{"formula": "AlIn2Sb3(100) slab", "sg": "Pmmn, No. 59", "case": "10.0 Å film", "xc": "DFT (LDA)", "electron work function [eV]": 4.45}
{"formula": "ZnCdTe2(110) slab", "sg": "Pmc2_1, No. 26", "case": "11.5 Å film", "xc": "TASK", "VBM depth below vacuum [eV]": 5.48}
{"formula": "Sc6TeO12", "sg": "R-3, No. 148", "case": "In dopant on a Sc site, 1 in 12", "xc": "LAK", "theoretical max. energy gap near EF [eV]": 4.499, "theoretical E_LUMO − E_HOMO [eV]": 4.499}
{"formula": "YScCu2O4", "sg": "P-3m1", "case": "(11-20) surface, 8.4 Å film", "xc": "DFT-HSE06", "electron affinity (EA) [eV]": 1.40}